crystal & space group & functional & remark & result & measured \\
\hline
CaVO$_{3}$ & P$\bar{1}$ & r2SCAN+U & has imaginary modes & frequency of the most unstable phonon mode -75 cm⁻¹ & - \\
Ba$_{2}$ErSbO$_{6}$ & Fm$\bar{3}$m & DFT-r2SCAN & - & √⟨u²⟩ per Cartesian component for Ba at 298 K 0.081 Å; √⟨u²⟩ per Cartesian component for Er at 298 K 0.056 Å; √⟨u²⟩ per Cartesian component for Sb at 298 K 0.049 Å; √⟨u²⟩ per Cartesian component for O at 298 K 0.094 Å & - \\
gamma-GaSe & - & r2SCAN+rVV10 and r2SCAN & - & phonon frequency ω of the mode with the highest Raman intensity 135 cm⁻¹; percentage contribution of the strongest mode to the total integrated Raman intensity 74; scattering efficiency of the strongest Raman line 4100 ×10⁻⁹ per cm per sr; spectrally integrated Raman efficiency (all bands) 5500 ×10⁻⁹ per cm per sr; isotropic average of the electronic dielectric tensor 6.86 & GaSe (phase not stated): electronic permittivity 7.443 (high frequency) \\
Cu$_{2}$ScO$_{4}$ & I4$_{1}$/a & DFT-r2SCAN & - & √⟨u²⟩ per Cartesian component for Cu at 298 K 0.064 Å; √⟨u²⟩ per Cartesian component for Sc at 298 K 0.067 Å; √⟨u²⟩ per Cartesian component for O at 298 K 0.073 Å & - \\